Calculated properties

compound; method; remark; result
Ge/Al0.1875Ga0.8125As0.75P0.25 heterojunction, coherently strained to (110)-oriented Ge; HSE06 + spin-orbit coupling; this method failed a lab check: barrier for electrons; E_c(Al0.1875Ga0.8125As0.75P0.25) - E_c(Ge) 0.204 eV
Ca in Mo at 550 K; r2SCAN meta-GGA; -; "ΔG_seg (bulk → GB) -1.475 eV; strongest segregation energy -1.800 eV; solute misfit volume 5.924 Å^3"
Pb0.5Sr0.5TiO3/PbSnO3 heterojunction, coherently strained to (001)-oriented KTaO3; a dielectric-dependent hybrid + spin-orbit coupling; -; "E_v(Pb0.5Sr0.5TiO3) - E_v(PbSnO3) 0.467 eV; theoretical band gap E_g of Pb0.5Sr0.5TiO3 2.618 eV; theoretical band gap E_g of PbSnO3 3.183 eV"
La5Si3/Si (001) metal-semiconductor junction, with segregated S; r2SCAN meta-GGA; -; areal energy density of the interface -0.62 J/m^2